Computed values

We ran RPBE//rev-vdW-DF2 on BH3* dissociation into BH2* + H* on the Ir(111) surface at an acac coverage of 3.1 nm⁻² (1.61 nm² cell, acac: acetylacetonate) (remark: the layer rearranges into a lower form than its reference; an adsorbed state may be short-lived; the layer has a lower arrangement that the search missed; the search may have missed a lower arrangement of the layer; no saddle was found on the path; further bonds break past the saddle; the top lies below the separated reactants or products) and found that its energy of the proposed path's top above the separately adsorbed products is -0.35 eV.

We ran transition-state theory with Eckart tunneling on ωB97M-V//ωB97X-D3(BJ) on the protolysis reaction MoF5(g) + (CH3)3CNH2(g) → Mo((CH3)3CNH)F4(g) + HF(g) (remark: this method missed its lab check on rates; overstated, as the saddle lies below the reactants) and found that its log10 of the rate constant in cm³ molecule⁻¹ s⁻¹ (100 °C, high-pressure limit) is -14.2, its log10 of the rate constant in cm³ molecule⁻¹ s⁻¹ (200 °C, high-pressure limit) is -14.5, its log10 of the rate constant in cm³ molecule⁻¹ s⁻¹ (300 °C, high-pressure limit) is -14.6 and its log10 of the rate constant in cm³ molecule⁻¹ s⁻¹ (400 °C, high-pressure limit) is -14.7.

When Se on O's site in β-Ga2O3 [C2/m] (on the O site with 3 Ga neighbours at a mean 1.91 Å, net spin 1 μB at charge +1 and 0 μB at charge 0) is calculated with DD-r2SCAN (remark: one charge is never the lowest (negative U); such values missed their lab check), the emission width at 0 K (electron capture at charge +1) is 0.49 eV.

When Mg diffusion via vacancies in orthorhombic titanium monosilicide (TiSi) [Pnma] (on Si's site, paired with a vacancy of Si, axes b < c < a) is calculated with RPBE on r2SCAN geometries (remark: not checked against measurements), the solute-vacancy binding energy (positive if they attract) is 0.06 eV.

When the etch step (*N)SiF3 + HCl(g) + H2O(g) → *NH + H2O(g) + SiClF3(g) (HCl breaking the last Si-N back bond, with H2O as the proton's relay; once the site has reacted with 2 HF; the site also has a dative bond) on β-Si3N4(0001) with 6.0 NH2 and 6.0 NH per nm² (1.50 nm² cell) is calculated with ωB97M-V//r2SCAN+rVV10 (remark: r2SCAN+rVV10 missed its lab check on barriers; a higher saddle may lie on the way; other bonds change too; the reference surface relaxed to a lower form; the saddle covers only a later part of the step), the activation barrier (from the adsorbed state) is 1.45 eV, the transition-state energy (relative to the separated reactants) is -0.04 eV and the overall barrier (largest rise from any state to a later one, desorption included) is 1.55 eV.

When perovskite-phase SrTiO3 with Bi occupying 4 of the Sr sites and Sc occupying 4 of the Ti sites in 8 formula units (one quasi-random cell, stress-free, space group Cc, pseudocubic axes a ≤ b ≤ c, single domain at 0 K and fixed strain) is calculated with LDA (remark: the same calculation in r2SCAN+rVV10 missed its lab check; a very soft mode makes the permittivity uncertain along one axis; the cell is polar, so this may be a frozen ferroelectric's response; omits the quantum motion that keeps real SrTiO3 non-polar), the lowest principal static permittivity is 38.0, the middle principal static permittivity is 43.2 and the highest principal static permittivity is 223.

We ran r2SCAN on a free-standing wire, 0.87 nm across and running along [111], of cubic osmium monosilicide (OsSi) [Pm-3m] (24 atoms per repeat, as Os12Si12) (remark: another spin state competes) and found that its density of states at the Fermi level is 0.881 states/(eV atom).

When interstitial F at the Σ3 (112)[1-10] symmetric tilt grain boundary in L12 Al3Sc (0.61 solute atoms per nm²) is calculated with r2SCAN + Landauer transport (remark: this method missed its lab check on pure metals' clean boundaries; may not be converged), the specific resistance added to the clean boundary's is -0.020 fΩ m², the specific resistance is 1.76 fΩ m², the mean electron reflection probability is 49.7 % and the Landauer conductance per area is 0.2827 ×10¹⁵ S/m².